First-principles data

formula & symmetry & system & method & remark & result & measured \\
\hline
GeSi4C5 & Cm & +4.5% biaxial strain in the (100) plane & DFT (PBEsol) & - & volume 11 Å3/atom & - \\
ZnH2O2 & - & sheet & DFT-LDA & - & electron affinity 1.2 eV & - \\
Pt2Ge & Pnma & on the lattice of Co2Ge & DFT (PBE) & - & average distance from each atom to its closest neighbor 2.354 Å; ⟨dNN⟩ (Pt site, 13-fold coordination) 2.599 Å & - \\
ordered Ge0.5Si0.5C & P-6m2 & - & GW (G0W0 from PBEsol) & - & computed energy band gap 2.1 eV & - \\
ScLiO2 & P4_12_12 & - & DFT-LDA & - & volume 12 Å3/atom & - \\
Cd2HgS3 & I-4m2 & -1% biaxial strain in the (001) plane & DFT-LDA & - & volume 24 Å3/atom & - \\
Mg2TiGeO6 & R3 & at 20 GPa & DFT (PBEsol) & - & volume 9 Å3/atom & - \\
beta-WSi2 & - & -1% biaxial strain in the (11-20) plane & r2SCAN meta-GGA & - & out-of-plane strain ε⊥ for the (11-20) orientation 0.515 % & - \\
nitratine (NaNO3) & - & +1.5% biaxial strain in the (0001) plane, other dimensions held & DFT (PBEsol) & - & softest optical mode frequency at q = 0 (negative if unstable) 70.75 1/cm; mean high-frequency relative permittivity 2.252; polarization-averaged long-wavelength refractive index 1.501; birefringence n∥ − n⊥ relative to the optic axis -0.228 & unstrained NaNO3 (calcite type, R-3c): size of the birefringence = 0.25 (single crystal, optically negative); unstrained NaNO3 (nitratine, R-3c): refractive index = 1.5 (at 589 nm, mean refractive index) \\
AlSc3O6 & R3 & - & DFT (PBEsol) & doubtful & hole effective mass (harmonic mean over directions) 1.292 m0 & - \\
WMoReS6 & - & sheet & DFT (PBEsol) & - & computed energy band gap 0.0 eV & - \\
Bi2Mg2Ca & P-3m1 & -0.5% biaxial strain in the (0001) plane & DFT (PBEsol) & - & softest optical mode frequency at q = 0 (negative if unstable) 56.01 1/cm & - \\